Calculated properties

Task: estimate the PET-OMat-S (machine-learned potential) result for ReCu4In (space group F-43m).
Answer: energy of formation 0.36 eV per atom